Simulation summary

Formula & Symmetry & Case & Theory & Remark & Surface energy γ [J m⁻²] & experimental value \\
\hline
cubic zinc sulphide(110) surface & - & d$_{slab}$ = 7.6 Å & PET-MAD-S 1.6 (machine-learned potential) & - & 0.54 & - \\
WP2 & Cmc21 & (010) surface, 11.1 Å film & revPBE & doubtful: it includes the strain energy of another functional's geometry & 1.23 & - \\
cubic IrSi$_{2}$(111) surface & Fm-3m, no. 225 & d$_{slab}$ = 6.6 Å & DFT (r2SCAN) & - & 1.06 & - \\
orthorhombic ordered MnGa$_{0.5}$Al$_{0.5}$(110) surface & Pmmm, no. 47 & d$_{slab}$ = 13.0 Å & WC & doubtful: it includes the strain energy of another functional's geometry & 1.77 & - \\
rhombohedral ordered Ga$_{0.5}$Al$_{0.5}$P$_{0.5}$Sb$_{0.5}$(11-20) surface & R3m, no. 160 & d$_{slab}$ = 4.1 Å & DFT (LDA) & - & 0.57 & - \\
NbNi3 & Pmmn & (100) surface, 6.4 Å film & MACE-MPA-0 (machine-learned potential) & - & 2.17 & - \\
MnFeNi & P3m1 & (11-20) surface, 3.6 Å film & DFT (r2SCAN) & doubtful: it includes the strain energy of another functional's geometry & 3.11 & - \\
TiMoCu2 & Pmn21 & (100) surface, 4.4 Å film & MACE-MPA-0 (machine-learned potential) & - & 1.53 & - \\
orthorhombic ordered W$_{0.5}$Mo$_{0.5}$Ge$_{0.5}$Si$_{1.5}$(010) surface & Amm2, no. 38 & d$_{slab}$ = 6.8 Å & DFT-PBEsol & - & 2.33 & - \\
B2 nickel monoaluminide(110) surface & - & d$_{slab}$ = 12.2 Å & RPBE & doubtful: it includes the strain energy of another functional's geometry & 1.38 & - \\
rhombohedral ordered AlP$_{0.2}$As$_{0.8}$(11-20) surface & R3m, no. 160 & d$_{slab}$ = 6.0 Å & PET-OMat-S (machine-learned potential) & - & 0.77 & - \\
orthorhombic perovskite strontium stannate(001) surface & Pnma, no. 62 & d$_{slab}$ = 5.8 Å & DFT-PBE & - & 0.92 & - \\
tetragonal CoCdAs(100) surface & P4/nmm, no. 129 & d$_{slab}$ = 10.0 Å & MACE-MPA-0 (machine-learned potential) & - & 0.58 & - \\
orthorhombic ZnAl$_{2}$(001) surface & Immm, no. 71 & d$_{slab}$ = 8.5 Å & MACE-MPA-0 (machine-learned potential) & - & 0.83 & - \\
trigonal ordered Mg$_{0.25}$Cd$_{0.25}$Zn$_{0.5}$S(11-20) surface & P3m1, no. 156 & d$_{slab}$ = 9.8 Å & PET-OMAD-S (machine-learned potential) & - & 0.44 & - \\
rocksalt yttrium antimonide(001) surface & - & d$_{slab}$ = 15.3 Å & SevenNet-0 (machine-learned potential) & - & 0.53 & - \\
Ga3Al2Sb5 & R3m & (11-20) surface, 8.7 Å film & DFT-PBEsol & - & 0.57 & - \\
hexagonal TaInSe$_{2}$(11-20) surface & P-6m2, no. 187 & d$_{slab}$ = 8.5 Å & DFT-PBEsol & - & 1.00 & - \\
chalcopyrite copper aluminum telluride(110) surface & - & d$_{slab}$ = 8.5 Å & PBE+D3(BJ) & doubtful: it includes the strain energy of another functional's geometry & 0.55 & - \\
rocksalt potassium chloride(110) surface & - & d$_{slab}$ = 13.3 Å & DFT (LDA) & - & 0.39 & KCl (Fm-3m): mean surface energy 0.11 J/m² (298 K) \\
monoclinic Ti$_{4}$CN$_{3}$(010) surface & C2/m, no. 12 & d$_{slab}$ = 4.5 Å & DFT (r2SCAN) & doubtful: it includes the strain energy of another functional's geometry & 3.35 & - \\
monoclinic Sc$_{2}$AlN$_{3}$(010) surface & C2/c, no. 15 & d$_{slab}$ = 4.6 Å & vdW-DF-cx & doubtful: it includes the strain energy of another functional's geometry & 3.32 & - \\
monoclinic ordered Ta$_{0.5}$Nb$_{0.5}$P(010) surface & Pc, no. 7 & d$_{slab}$ = 14.1 Å & DFT-PBEsol & - & 2.62 & - \\
orthorhombic In$_{2}$GaTe$_{3}$(100) surface & Immm, no. 71 & d$_{slab}$ = 4.3 Å & DFT (r2SCAN) & doubtful: it includes the strain energy of another functional's geometry & 0.29 & - \\